Simulation summary

With PBEsol, we obtain for a (11-20)-oriented ordered Ga0.2Al0.8P0.6As0.4 surface (R3m) (5.9-Å-thick slab) a mean distance to the nearest neighbour of 2.372 Å, a distance between the film's outermost nuclei of 4.533 Å and a shortest distance between two atoms of 2.322 Å.
Calculations on a two-dimensional structure of ordered W0.5Mo0.5Te2 (Pm) (2 layers thick) with PBE+D3(BJ) yield a mean distance to the nearest neighbour of 2.740 Å, a height between the outermost atoms of 10.98 Å and a mean spacing of the layers of 6.824 Å.
With PBE, we obtain for a (11-20)-oriented gray arsenic surface (R-3m) (17.1-Å-thick slab) a mean distance to the nearest neighbour of 2.477 Å, a distance between the film's outermost nuclei of 14.97 Å and a shortest distance between two atoms of 2.405 Å.
Calculations on a two-dimensional structure of SnPbI6 (R3) (layer number N = 1) with r2SCAN+D3(BJ) yield a mean distance to the nearest neighbour of 2.933 Å, a height between the outermost atoms of 3.448 Å and a lattice constant a of 7.634 Å.
With r2SCAN, we obtain for a (11-20)-oriented ordered Ga0.75Al0.25As surface (P3m1) (6.0-Å-thick slab) a mean distance to the nearest neighbour of 2.431 Å, a distance between the film's outermost nuclei of 4.425 Å and a shortest distance between two atoms of 2.402 Å.
With PBE, we obtain for a (100)-oriented monoclinic aluminum orthoniobate surface (C2/m) (17.5-Å-thick slab) a mean distance to the nearest neighbour of 1.873 Å, a distance between the film's outermost nuclei of 16.11 Å and a shortest distance between two atoms of 1.785 Å.
Calculations on the (110) surface of beta-Y2Si2O7 (C2/m) (10.8 Å film) with PBE yield a mean distance to the nearest neighbour of 1.748 Å, a distance between the film's outermost nuclei of 9.696 Å and a shortest distance between two atoms of 1.627 Å.
With r2SCAN, we obtain for a (11-20)-oriented Al6ThLu surface (P-6m2) (15.7-Å-thick slab) a mean distance to the nearest neighbour of 2.800 Å, a distance between the film's outermost nuclei of 15.45 Å and a shortest distance between two atoms of 2.662 Å.
Calculations on a (100)-oriented Al4RuMo surface (Cmmm) (4.5-Å-thick slab) with PBE yield a mean distance to the nearest neighbour of 2.609 Å, a distance between the film's outermost nuclei of 2.667 Å and a shortest distance between two atoms of 2.582 Å.
Calculations on the (11-20) surface of AlBN2 (P3m1) (5.7 Å film) with PBEsol yield a mean distance to the nearest neighbour of 1.547 Å, a distance between the film's outermost nuclei of 4.652 Å and a shortest distance between two atoms of 1.448 Å.
Calculations on a (001)-oriented AgSr2O4 surface (I4/mmm) (12.5-Å-thick slab) with PBE yield a mean distance to the nearest neighbour of 2.190 Å, a distance between the film's outermost nuclei of 10.38 Å and a shortest distance between two atoms of 2.049 Å.
Calculations on a (11-20)-oriented ZnCdMgO3 surface (P3m1) (5.0-Å-thick slab) with PBE yield a mean distance to the nearest neighbour of 1.951 Å, a distance between the film's outermost nuclei of 3.687 Å and a shortest distance between two atoms of 1.867 Å.
With PBE+D3(BJ), we obtain for a two-dimensional structure of tungsten(IV) sulfide (P63/mmc) (layer number N = 1) a mean distance to the nearest neighbour of 2.411 Å, a height between the outermost atoms of 3.152 Å and a lattice constant a of 3.159 Å.
With PBEsol, we obtain for the (010) surface of Ni2GeSi (Pmc21) (11.3 Å film) a mean distance to the nearest neighbour of 2.282 Å, a distance between the film's outermost nuclei of 9.870 Å and a shortest distance between two atoms of 2.214 Å.
Calculations on a (0001)-oriented hexagonal tungsten silicide surface (4.4-Å-thick slab) with PBE yield a mean distance to the nearest neighbour of 2.547 Å, a distance between the film's outermost nuclei of 2.421 Å and a shortest distance between two atoms of 2.547 Å.
With PBE+D3(BJ), we obtain for a two-dimensional structure of dithallium oxide (R-3m) (4 layers thick) a mean distance to the nearest neighbour of 2.554 Å, a height between the outermost atoms of 22.05 Å and a mean spacing of the layers of 6.332 Å.